At the r²SCAN+rVV10 level, a free-standing (100) film of 3 cation layers cut from polar orthorhombic (Pca21) HfO2 (polar axis c, bare) (remark: not checked against measurements) shows a total energy of the corresponding bulk phase relative to the bulk m-phase (P21/c) of 44.8 meV per cation.
At the rev-vdW-DF2 level, solid Zr(acac)3(OiPr) (molecular crystal, space group Pna21, 4 formula units per primitive cell) (remark: this method missed its lab check on differences between like compounds; this functional's sublimation energies depend on the pseudopotentials) shows a ΔE_sub (static, no vibrations) of 150.0 kJ/mol, a ΔH_sub(298 K) estimated as ΔE_static − 2RT of 145.1 kJ/mol, a cohesive energy of the crystal relative to unrelaxed molecules of 165.0 kJ/mol and a negative of the intramolecular strain energy in the crystal of -14.9 kJ/mol.
At the r²SCAN-D4/SMD//B3LYP-D4 level, the cleavage of the Si–Sn bond by aqueous F⁻ in the SiF3-SnH3 cluster model of SiGeSn (3 further explicit waters, etchant at 1 mol/L, associative path) (remark: this method missed its lab check) shows a ΔGPC relative to isolated reactants (T = 25 °C) of -114.2 kJ/mol.
At the r²SCAN+rVV10 level, Mo(110) + 3.6 F/nm² (adsorbed on the bare surface) (0.84 nm² cell) (remark: this method missed its lab check on level shifts) shows a vacuum level relative to the Fermi level of 4.66 eV and a modification-induced work function change, ΔΦ of 0.00 eV.
According to RPBE//r²SCAN+rVV10, the reaction Hf* + F* + Sn(acac)2(g) → Hf(acac)* + SnF(acac)(g) at a top Hf atom (originally bonded to 6 F) on HfF4 (amorphous) (1.39 nm² cell) (remark: not checked against measurements; one site of one small amorphous model) has a reaction energy for uptake of the ligand of -0.76 eV.
According to ωB97M-V//PBE0-D3(BJ), the gas-phase reaction SnCl2(NHMe2) → SnCl2 + HNMe2 (remark: not checked against measurements) has a BDE at 298 K of 112.4 kJ/mol, a ΔG_rxn at 298 K and 1 bar of 64 kJ/mol, a ΔG_rxn at 500 K and 1 bar of 29 kJ/mol and a ΔG_rxn at 700 K and 1 bar of -5 kJ/mol.
According to scalar-relativistic r²SCAN, an isolated system of one neutral helium atom and one neutral gallium atom (lowest electronic state found) has an E_HOMO at R = 0.3 Å of -5.73 eV, an E_HOMO at R = 0.35 Å of -5.69 eV, an E_HOMO at R = 0.4 Å of -5.63 eV, an E_HOMO at R = 0.45 Å of -5.53 eV, an E_HOMO at R = 0.5 Å of -5.40 eV and an E_HOMO at R = 0.6 Å of -4.76 eV.
At the r²SCAN+rVV10 level, initially bare amorphous InGaZnO4, after adsorbing 12.0 HBr per nm² (1.16 nm² cell) (remark: a rebuilt layer, which a real surface needn't reach; from a provisional projection; one patch of a glass that a learned potential made) shows a Br-Zn ICOHP (avg.), added Br attached to 1 Zn of -2.14 eV and a mean ICOBI per Br–Zn bond, added Br with 1 Zn neighbours of 0.36.